Computed values

## RuRb4O4 (space group C2/m), +2.25% shear strain between [100] and [010]
r2SCAN meta-GGA results
net magnetization: 0.22 μB/atom

## Cu10NiCo (space group C2/m)
mBEEF results
net magnetization: 0.16 μB/atom

## FeBa2O3 (space group Immm)
DFT-LDA results
net magnetization: 0.44 μB/atom

## TiSc2Se4 (space group Cmmm)
HSE06 hybrid DFT results
net magnetization: 0.18 μB/atom